Simulation summary

At the r²SCAN level, N migration by the vacancy mechanism in MgO in Fm-3m (rock-salt, on O's site, paired with a vacancy of O, charge -1) shows a ΔE_m for 3D migration of 5.23 eV and a maximum saddle-point energy of jumps in which the solute moves of 5.23 eV.

According to r2SCAN+U, CrF₂ in P2₁/c has a ΔE_hull of 14 meV/atom and a crystallographic density D_x of 3.81 g/cm3. Experimentally, CrF2 (P21/c) has a density of 3.79 g/cm³ (298 K).

According to r²SCAN, Ta₂Pt₃S₈(010) in Pbam (S-terminated, with Pt and S beneath) has a displacement of surface sulfur atoms away from the middle of the slab of 0.03 Å.

At the r2SCAN with HSE06 band edges level, Na_Ga in zinc-blende GaAs in F4̄3m (remark: further charges may be stable) shows an emission linewidth at room temperature for hole capture by the -2 charge state of 0.26 eV.

According to r²SCAN, spinel CuAl₅S₈(110) (terminated by S (out of AlS₂), with AlS (out of AlS₂) and CuAl₃S₄ beneath) has a surface energy of 0.7 J m-2.

According to r²SCAN, CaNb(PO₄)₂(111̄) in C2/m (terminated by a half-occupied layer of CaO₂, with O beneath, from the bulk band edges) has a CBM depth below vacuum of 4.4 eV.

According to r2SCAN+rVV10 with HSE06 band edges, P on S's site in HfS3 in Cmcm (site 8g at 0.2 0.91 0.25, in the growth that favours it most) (remark: further charges may be stable) has an E_form (E_F at midgap) of 2.15 eV.

At the r²SCAN level, the Si_Zr-Sr_Zr associate in monoclinic ZrO₂ in P2₁/c (remark: the host may rearrange around Si_Zr–Sr_Zr(0); the host may rearrange around Sr_Zr(0)) shows a binding energy of the complex for Si_Zr⁰ + Sr_Zr⁰ -> (Si_Zr–Sr_Zr)⁰ (isolated defects minus complex) of 1.62 eV.

At the r2SCAN with HSE06 band edges level, N on S's site in Ba2LaAg5S6 in C2/m (site 4i at 0.13 0 0.45, in the growth that favours it most) (remark: further charges may be stable) shows a defect formation energy at the valence band maximum (q = +1) of 4.15 eV and a defect formation energy at the valence band maximum (q = -1) of 4.92 eV.

According to r2SCAN with HSE06 band edges, Hᵢ in Cu₂MoO₄ in Fddd (Δμ at the growth limit of lowest defect ΔH_f) has an E_form (E_F at midgap) of 1.39 eV.

According to r2SCAN+rVV10 with HSE06 band edges, In_Cd in CdZnSe₂ in R3m (Δμ at the growth limit of lowest defect ΔH_f) has an E_form (E_F at midgap) of -0.34 eV.

At the r2SCAN with HSE06 band edges level, As_O in Pb₂ZrTiO₆ in R3m (9b position, fractional coordinates 0.18, 0.82, 0.8, optimal growth conditions for forming the defect) (remark: further charges may be stable) shows a defect formation energy at the valence band maximum (q = +3) of -1.83 eV, a defect formation energy at the valence band maximum (q = +1) of 2.77 eV, a defect formation energy at the valence band maximum (q = 0) of 4.99 eV and a defect formation energy at the valence band maximum (q = -1) of 6.74 eV.